## KLiMgS<sub>2</sub> (I-4m2)
TM results
conduction-band effective mass: 0.31 m0

## Ca<sub>2</sub>MgS<sub>3</sub> (P-3m1)
LDA results
conduction-band effective mass: 0.41 m0

## lithium rubidium sulfate (F-43m)
PBEsol results
conduction-band effective mass: 0.61 m0

## CdPb3S3Se (Pmmm)
r²SCAN results
conduction-band effective mass: 0.29 m0

## RhAlI<sub>6</sub> (C2)
r²SCAN+D3(BJ) results
conduction-band effective mass: 0.96 m0

## In<sub>2</sub>AlPSb<sub>2</sub> (Cm)
mTASK results
conduction-band effective mass: 0.10 m0

## K<sub>2</sub>BaMgP<sub>2</sub> (P-4m2)
r²SCAN results
conduction-band effective mass: 0.21 m0

## ordered HgAl<sub>0.5</sub>Ga<sub>1.5</sub>Se<sub>2</sub> (Cm)
r²SCAN results
remark: doubtful
conduction-band effective mass: 0.19 m0